Computed values

r2SCAN+rVV10 gives In₅Se₆ [C2/m, No. 12] an average volume per atom of 25 Å³/atom.